DFT results

compound	case	functional	remark	¹¹⁵In Fermi contact hyperfine coupling [MHz]	¹¹⁵In hyperfine coupling tensor principal component (smallest in magnitude) [MHz]	principal value of A(¹¹⁵In) with the second-largest magnitude [MHz]	¹¹⁵In A-tensor principal value (largest by absolute value) [MHz]
amorphous InGaZnO4 of low density (4.75 g/cm³)	In atom (neighbours O at 2.06, 2.06, 2.10, 2.16 and 2.35 Å; nearest metal Ga at 3.17 Å; 6.18 Å from the defect) at an O vacancy (charge +1; the missing O was bonded to 1 In, 1 Ga and 2 Zn; nearest metals Ga at 2.0 Å, In at 2.1 Å, Zn at 2.7 Å, Zn at 2.8 Å and In at 3.3 Å)	r2SCAN	not checked against measurements; a learned potential made the glass; this method's Ga and In couplings were 30 to 70% too small in two measured radicals; the isotropic part lacks core polarization; this form is never the stable one in HSE06	91.3	88.8	89.0	96.0